Computed values

tetragonal PtCo2Nb (space group P4/mmm) by PBEsol -> near-Fermi-level density of states (DOS, window half-width ≈ 0.4 eV) 0.653 states/eV per atom, spin polarization near the Fermi level -24.23 %, largest single-site spin moment (m_max) 0.472 μB
orthorhombic ordered Ba0.5Sr0.5Ge (space group Pmc2_1) by HSE06 -> near-Fermi-level density of states (DOS, window half-width ≈ 0.2 eV) 0.212 states/eV per atom
WTiC2 (space group Pmm2), Ta substituting for Ti, 1 in 8 by r2SCAN -> near-Fermi-level density of states (DOS, window half-width ≈ 0.4 eV) 0.639 states/eV per atom
Mn6Si3Ge (space group R3m) by PET-OMat-S (machine-learned potential) -> E_f -0.24 eV per atom
IrCo2Pt (space group R-3m), (11-20) surface, 6.6 Å film by PBEsol -> near-Fermi-level density of states (DOS, window half-width ≈ 0.2 eV) 1.409 states/eV per atom, spin polarization near the Fermi level -28.46 %, largest single-site spin moment (m_max) 1.910 μB
orthorhombic CuSrO2, In_Cu center, 1 of 8 replaced by r2SCAN -> a-axis length 3.559 angstrom, lattice constant b 16.30 angstrom, lattice parameter c 3.996 angstrom, doped-site bond distance d_avg, averaged over the 4 nearest neighbours 2.108 angstrom, relative change in volume per atom 1.564 %
(0 0 1) orthorhombic InSc2N surface (space group Cmcm), 6.7 Å thick film by r2SCAN+D3(BJ)-ATM -> vacuum work function 3.38 eV
C-type lutetium pyrosilicate, vanadium-on-silicon substitution, 1 of 6 replaced by HSE06 -> a-axis length 6.740 angstrom, lattice constant b 8.910 angstrom, lattice parameter c 4.807 angstrom, doped-site bond distance d_avg, averaged over the 4 nearest neighbours 1.773 angstrom, relative change in volume per atom 1.710 %
Y4ZnPdAu2Al8 (space group Cm) by r2SCAN -> near-Fermi-level density of states (DOS, window half-width ≈ 0.4 eV) 0.335 states/eV per atom, energy of mixing ΔE_mix (reference states: Y2PdAuAl4 and Y2ZnAuAl4, both in space group Amm2) -2.951 meV per atom
orthorhombic Pt5Mg2Sb (space group Pbam) by HSE06 -> near-Fermi-level density of states (DOS, window half-width ≈ 0.4 eV) 0.290 states/eV per atom
tetragonal Nb5Se4 (space group I4/m), Pt_Nb center (7-fold site), 1 of 15 replaced by optB88-vdW (remark: doubtful: it includes the strain energy of another functional's geometry) -> energy of substitution 1.23 eV
rhombohedral SnFe2ScO6 (space group R3), neutral Sc_i center, simulation box of 40 atoms by r2SCAN -> spin polarization near the Fermi level 7.27 %, largest single-site spin moment (m_max) 3.586 μB
(1 1 0) monoclinic VZr2Hf2N5 surface (space group C2/m), 11.9 Å thick film by r2SCAN (remark: doubtful) -> surface energy σ 2.78 J m⁻²
trigonal MnBaP2Se8 (space group P-3) by HSE06 -> largest single-site spin moment (m_max) 3.806 μB
orthorhombic MgBaSi (space group Pnma), Cu_Mg center, 1 of 8 replaced by AK13 -> calculated max. energy gap near EF 0.423 eV, calculated electronic gap between occupied and empty levels 0.000 eV
(1 0 0) orthorhombic AuV2S4 surface (space group Imm2), 7.8 Å thick film by PBEsol -> vacuum work function 4.72 eV
orthorhombic Cu3GeO4 (space group Pmn2_1) by LDA -> net spin moment 0.00 μB/atom
palmierite-type Nb2Ba3O8, Ca_Ba center (6-fold site), 1 of 12 replaced by LDA (remark: doubtful: it includes the strain energy of another functional's geometry) -> energy of substitution 0.40 eV
A15 PtNb3 (space group Pm-3n) by LDA -> near-Fermi-level density of states (DOS, window half-width ≈ 0.4 eV) 1.115 states/eV per atom
(1 0 1) tetragonal CuTa surface (space group P4/nmm), 10.4 Å thick film by rVV10 -> vacuum work function 4.79 eV
(1 0 0) orthorhombic Zn3Zr2 surface (space group Fdd2), 6.9 Å thick film by optPBE-vdW (remark: doubtful: it includes the strain energy of another functional's geometry) -> surface energy σ 1.63 J m⁻²
rhombohedral SnZnS3 (space group R-3) by rev-vdW-DF2 -> E_f -0.58 eV per atom
NbMnFeAl (space group F-43m), Ta substituting for Nb, 1 in 8 by r2SCAN+rVV10 -> near-Fermi-level density of states (DOS, window half-width ≈ 0.4 eV) 0.551 states/eV per atom, spin polarization near the Fermi level -17.75 %, M_tot per cell 39.59 μB, largest single-site spin moment (m_max) 3.470 μB
monoclinic MoKRbCl4Br2 (space group C2) by LDA (remark: doubtful: it includes the strain energy of another functional's geometry) -> E_f -1.54 eV per atom
(0 1 0) monoclinic Zn4Ba3Ge2 surface (space group C2/m), 6.6 Å thick film by PBEsol -> vacuum work function 3.07 eV
tetragonal Zn4CuIr3 (space group I4/mmm) by rev-vdW-DF2 (remark: doubtful: it includes the strain energy of another functional's geometry) -> E_f -0.10 eV per atom
Mg15Si (space group P-6m2) by revTPSS -> near-Fermi-level density of states (DOS, window half-width ≈ 0.4 eV) 0.400 states/eV per atom
monoclinic ordered ZnSiP0.5SbAs0.5 (space group C2) by PET-MAD-S 1.6+D3(BJ) (machine-learned potential) -> E_f -0.12 eV per atom
(1 0 0) tetragonal CuAuSrSi2 surface (space group I-4m2), 4.2 Å thick film by r2SCAN+SOC -> vacuum work function 3.44 eV
Ba2LaCu3O7 (space group P4mm) by PBEsol -> near-Fermi-level density of states (DOS, window half-width ≈ 0.4 eV) 0.371 states/eV per atom
AgHg2GaSe4 (space group I-42m) by PBEsol -> calculated energy band gap 0.00 eV
Sn6Sb2TeSe3 (space group P-1), Cl substituting for Se (site 2 of 2), 1 in 9 by PBEsol (remark: doubtful) -> energy of substitution -0.59 eV